1. Ba₂MgAu₃Zn₄ [P-4m2, No. 115], substitutional Cd impurity at the Mg site, 1 in 4: HSE06 hybrid DFT energy of substitution -0.10 eV
2. SrMnRhGe₂ [I-4m2, No. 119], (100) face, 8.2 Å film: DFT (PBEsol) net magnetic moment μ 0.60 Bohr magnetons per atom
3. ordered Hf₀.₆Ti₀.₄Se₁.₈Te₀.₂ [P3m1, No. 156], neutral Ti vacancy (next to 6 Se), 45-atom cell: SG4 N(E) within ~0.4 eV of EF 0.249 states/eV per atom
4. ordered In₀.₃₇₅Ga₀.₆₂₅Se₀.₅S₀.₅ [Pm, No. 6], sheet, 1 layer: r2SCAN+D3(BJ) average nearest-neighbor distance 2.416 Å, geometric thickness (center to center of the outermost atoms) 5.322 Å, unit-cell parameter a 3.757 Å, cell parameter along the b axis 13.06 Å
5. PdSe₆I₂, sheet: HSE06+D3(BJ) electron affinity 4.21 eV
6. AuAgCuIn₃ [C2/m, No. 12], neutral Cu vacancy, 36-atom cell, from the pure elements: PET-OMAD-S (machine-learned potential) E_f 0.15 eV
7. Sc₃HfC₂Sb₂ [P3m1, No. 156], substitutional Lu impurity at the Sc site (site 2 of 3), 1 in 12: MS-B86bl N(E) within ~0.4 eV of EF 0.423 states/eV per atom
8. HfSeTe [P-3m1, No. 164]: r2SCAN+D3(BJ) ΔHf -1.27 eV/atom